Computed values

According to r2SCAN+U, weberite-type InNiAg₂F₇ (remark: has imaginary modes; without LO-TO splitting) has a highest phonon wavenumber at q = 0 (without LO–TO splitting) of 541 cm-1.
At the r²SCAN level, Ni₇Si (space group Fm3̄m) (remark: without LO-TO splitting) shows a highest phonon wavenumber at q = 0 (without LO–TO splitting) of 335 cm-1.
At the r2SCAN+U level, MnSrF₆ (space group R3̄) (remark: without LO-TO splitting) shows a highest phonon wavenumber at q = 0 (without LO–TO splitting) of 613 cm-1.
According to r2SCAN+rVV10, BiK₃As₆Se₁₂ (space group P3̄) (remark: without LO-TO splitting) has a highest phonon wavenumber at q = 0 (without LO–TO splitting) of 286 cm-1.
According to r2SCAN+U, TaInMnO₆ (space group P4₂nm) (remark: without LO-TO splitting) has a highest phonon wavenumber at q = 0 (without LO–TO splitting) of 823 cm-1.
According to r²SCAN, Ti₂CeO₆ (space group C2/c) (remark: without LO-TO splitting) has a highest phonon wavenumber at q = 0 (without LO–TO splitting) of 714 cm-1.
According to r2SCAN+U, TaVO4 (space group Cmmm) (remark: without LO-TO splitting) has a highest phonon wavenumber at q = 0 (without LO–TO splitting) of 818 cm-1.
According to r²SCAN, FeB-type CuLa (remark: without LO-TO splitting) has a highest phonon wavenumber at q = 0 (without LO–TO splitting) of 159 cm-1.